PBE run on potassium mercury arsenide K₂HgAs (P6₃/mmc), (101̄0) face, 9.0 Å thin film finished: ionization energy = 2.34 eV
PBE run on ScZnGaO4 (R3m), neutral O vacancy (next to 3 Sc and 1 Zn), 28-atom cell, from the pure elements (remark: doubtful: it includes the strain energy of another functional's geometry) finished: formation energy = 5.03 eV
HSE06@PBE run on indium gallium phosphide InGa₃P₄ (Cm) finished: calculated band gap = 1.67 eV
HSE06+D3(BJ)-ATM run on indium gallium phosphide In₄GaP₅ (R3m) finished: calculated band gap = 1.29 eV; vs measured: Ga0.2In0.8P (alloy, F-43m): band gap 1.54 eV (single crystal, 300 K, direct, absorption)
optB88-vdW run on Nb2SiN (Amm2) finished: density of states within about 0.4 eV of the Fermi level = 0.481 states/eV per atom
PBEsol run on Li5TiNAs2 (P4/mmm), Zr substituting for Ti, 1 in 4 finished: density of states within about 0.4 eV of the Fermi level = 0.168 states/eV per atom
r2SCAN run on Sn₃SSe₅, Bi incorporated on the Se sublattice (site 3 of 5) in a sheet, on 1 of 15 sublattice sites finished: largest spin moment on one atom = 0.212 μB
PET-OMAD-S (machine-learned potential) run on dhcp aluminium, (0001) face, 16.5 Å thin film finished: surface energy = 0.97 J/m2; vs measured: Al (Fm-3m): mean surface energy 1.14 J/m² (at 23-32% of melting temperature, possibly oxidized surface, void annealing)
PBEsol run on β-disodium disulfide, (112̄0) face, 11.2 Å thin film finished: calculated smallest direct gap = 1.219 eV
GFN1-xTB (tight binding) run on tantalum tungsten molybdenum sulfide TaWMo₂S₈ (P3m1) (remark: doubtful: it relaxed to a cell whose proportions differ from the given one's by over 8%) finished: elastic constant C33 = 88.68 GPa, elastic constant C44 = 7.11 GPa, Poisson's ratio (Hill average) = 0.303
SCAN run on Pb₂SnGeCl₈ (P2/m) (remark: doubtful) finished: hole mass (harmonic mean over directions) = 1.536 m_e
PBE run on SnSiO₄ (Cmmm), B incorporated on the Si sublattice, on 1 of 4 sublattice sites finished: lattice constant a = 6.292 Å, lattice constant b = 6.517 Å, lattice constant c = 3.097 Å, mean distance from the doped site to its 6 nearest neighbours = 1.949 Å, change in volume per atom = 3.543 %
revPBE+D3(BJ) run on SrH₄O₃ (Pmc2₁), 2D sheet, 1 ML finished: electron affinity = 0.53 eV
HSE06 run on MgTiO3, neutral Ti-on-Mg antisite in a sheet, 30-atom cell finished: calculated widest gap near the Fermi level = 2.263 eV, calculated gap between filled and empty levels = 0.170 eV, net spin moment of the cell = 2 μB, largest spin moment on one atom = 0.879 μB
HSE03 run on Cd₆TeS₃Se₂ (Cm), neutral Cd vacancy (site 6 of 6), 36-atom supercell finished: calculated widest gap near the Fermi level = 1.225 eV, calculated gap between filled and empty levels = 0.000 eV, largest spin moment on one atom = 0.234 μB
PET-OMat-S (machine-learned potential) run on Ni₄BiAs₃P₄ (P1) finished: volume = 15.7 Å³/atom